Computed values

Within r2SCAN, a CrVN2(10-14) slab [P63/mmc] is found to have a surface energy per unit area of 2.52 J/m^2.

Within r2SCAN+rVV10, the (102) surface of ZnIn2SiP4 [I-4] is found to have a surface energy per unit area of 0.97 J/m^2.

Within r2SCAN+rVV10, a Ba2Y3Te6(010) slab [C2/m] is found to have a surface energy per unit area of 0.61 J/m^2.

a Bi2O3(0001) slab [R3] was studied in r2SCAN, where its surface energy per unit area equals 0.50 J/m^2.

Within r2SCAN+rVV10, a WC-type HfS(10-11) slab [P-6m2] is found to have a surface energy per unit area of 2.03 J/m^2.

a TiNb3Re2B4(122) slab [Amm2] was studied in LDA, where its surface energy per unit area equals 3.51 J/m^2.

Within r2SCAN, an Y12AuNb3O28(100) slab [P2] is found to have a surface energy per unit area of 1.23 J/m^2.

Within PBEsol, a SrTi2N3(011) slab [Immm] is found to have a surface energy per unit area of 1.37 J/m^2.

a LaNi2Zn3(100) slab [Pnma] (spin-restricted) was studied in r2SCAN, where its surface energy per unit area equals 1.14 J/m^2.

The (111) surface of Hf3BN [Pnma] was studied in r2SCAN, where its surface energy per unit area equals 2.59 J/m^2.

The (101) surface of Cs2CaSiO4 [Pca21] was studied in r2SCAN (remark: may be polar), where its surface energy per unit area equals 0.67 J/m^2.

a MgGeO3(11-20) slab [R3c] was studied in r2SCAN, where its surface energy per unit area equals 1.52 J/m^2.